First-principles data

| crystal | space group | functional | formation energy [eV per atom] |
|---|---|---|---|
| WAs<sub>2</sub>Se<sub>2</sub> | P3m1, trigonal | r2SCAN+rVV10 | -0.3 |